Simulation summary

| Crystal | Symmetry | Case | Functional | Remark | Result |
|---|---|---|---|---|---|
| barium calcium iron oxide (Ba2CaFeO6) | Fm-3m, #225 | - | r2SCAN meta-GGA | - | magnetic moment per atom 0.40 μ_B/atom |
| niobium tungsten carbide (Nb5WC3) | P3m1, #156 | Ta atom occupying a W lattice site (Ta_W), 1/4 substitution | r2SCAN meta-GGA | - | cell length a 3.122 Å; lattice parameter c 14.79 Å; mean distance between the dopant and its 3 nearest neighbours 2.174 Å; lattice volume change on a per-atom basis 0.432 % |
| calcium manganese ruthenium germanide (CaMnRuGe2) | I-4m2, #119 | (100) surface plane, 6.0 Å thick film | r2SCAN meta-GGA | - | computed energy gap 0.00 eV |
| Ag2Cu | P4/nmm | - | WC | - | average DOS within approximately ±0.2 eV of the Fermi level 0.284 states/eV per atom |
| vanadium gallium carbide (V4GaC3) | P6_3/mmc, #194 | - | SevenNet-l3i5 (machine-learned potential) | - | VRH shear modulus G 80.90 GPa; Hill-averaged Young's modulus 217.5 GPa; C11 349.9 GPa; C12 170.6 GPa; C13 185.1 GPa; C33 314.2 GPa |
| Mn-Co-Pt compound Mn6Co5Pt | Immm, #71 | (001) surface plane, 6.1 Å thick film | HISS | - | work function φ 4.10 eV |
| Zr-Sn compound Zr5Sn4 | P6_3/mcm, #193 | Pb atom occupying a Sn lattice site (Pb_Sn) (8-fold site), 6.25% Pb substitution | rSCAN | - | average DOS within approximately ±0.4 eV of the Fermi level 0.556 states/eV per atom |
| Sr2VPO7 | Cm, #8 | Na atom occupying a Sr lattice site (Na_Sr), 1/6 substitution | DFT (PBEsol) | - | computed largest eigenvalue gap in the neighborhood of the Fermi level 3.489 eV; computed HOMO-LUMO gap 0.000 eV |
| stibnite antimony(III) sulfide | - | Ni atom occupying a Sb lattice site (Ni_Sb) (5-fold site), 1/16 substitution | HSE06 hybrid DFT | doubtful: it includes the strain energy of another functional's geometry | substitution energy E_sub 0.42 eV |
| InTeS2 | R-3m, #166 | - | SevenNet-l3i5 (machine-learned potential) | - | lowest zone-center optical phonon frequency (negative if imaginary) -29.81 1/cm |
| Fe-Pt-Ni compound Fe3PtNi3 | I4mm, #107 | (100) surface plane, 6.4 Å thick film | r2SCAN meta-GGA | doubtful: the cell's symmetry or starting geometry may have kept it from a lower structure | work function φ 4.31 eV |
| Mg3Cd3Se2Te4 | P3m1, #156 | - | MN12-SX | - | computed largest eigenvalue gap in the neighborhood of the Fermi level 1.776 eV; computed HOMO-LUMO gap 1.776 eV |
| Zr2N2O | C2/m, #12 | - | HSE06 hybrid DFT | - | cell length a 10.67 Å; b lattice parameter 4.218 Å; lattice parameter c 6.941 Å; mass density 5.388 g/cm^3; mean distance to the closest neighbouring atom 2.087 Å; β (conventional cell) 116.6 deg |
| CuCNS | P63mc | Te substituting for S, 1 in 8 | r2SCAN+D3(BJ)-ATM | - | substitution energy E_sub 1.28 eV |
| Bi2Se3O10 | C2/c | Te substituting for Bi, 1 in 4 | WC | doubtful | computed largest eigenvalue gap in the neighborhood of the Fermi level 1.563 eV |
| CaZn | Cmcm | neutral Zn vacancy, 24-atom cell | SOGGA11 | - | average DOS within approximately ±0.4 eV of the Fermi level 0.794 states/eV per atom |
| Sc3Zn4Si2 | P-62m | (10-10) surface, 11.1 Å film | DFT (PBEsol) | - | average DOS within approximately ±0.2 eV of the Fermi level 0.412 states/eV per atom |
| HfSeTe | Cm, #8 | - | HSE06+D3(BJ) | - | average DOS within approximately ±0.4 eV of the Fermi level 0.109 states/eV per atom |
| hafnium zirconium tantalum nitride (Hf3Zr4TaN8) | R-3m, #166 | Sc atom occupying a Zr lattice site (Sc_Zr) (site 1 of 2), 1/8 substitution | PET-OMAD-S (machine-learned potential) | - | substitution energy E_sub -0.72 eV |
| CdSb2 | P-3m1 | - | OFR2 | - | atomic volume 27.3 A^3/atom |
| Mo-Ru compound Mo8Ru | I4/mmm, #139 | neutral Ru-on-Mo antisite defect (Ru_Mo) (next to 8 Mo), 27-atom cell, Ru-rich growth conditions | optB88-vdW | doubtful: it includes the strain energy of another functional's geometry | formation enthalpy 0.64 eV |
| lutetium disilicate | P2_1/m, #11 | neutral O vacancy (V_O) (site 3 of 5), supercell size: 44 atoms, reference: pure elements | DFT (PBEsol) | - | formation enthalpy 5.52 eV |
| Sc2PdSi2 | P4/mbm | (100) surface, 12.6 Å film | DFT (PBEsol) | - | average DOS within approximately ±0.2 eV of the Fermi level 0.641 states/eV per atom |
| lanthanum aluminum chromium oxide (La6AlCrO2) | Fm-3m, #225 | - | WC | - | average DOS within approximately ±0.4 eV of the Fermi level 0.917 states/eV per atom; spin polarisation near the Fermi level 0.69 %; highest spin magnetic moment among all atomic sites 4.422 Bohr magnetons |